First-principles data

HfZrO4, sheet, +2% uniaxial strain in its plane, at right angles to a shortest lattice vector, other dimensions held by DFT (PBEsol) => ionization potential (IP) 7.8 eV
TaCuCo₂ (P4/mmm, no. 123) by DFT (PBEsol) => DOS near EF (about ±0.2 eV) 0.168 states/eV per atom, mean magnitude of the group velocity on the Fermi surface 4.199 10⁵ m/s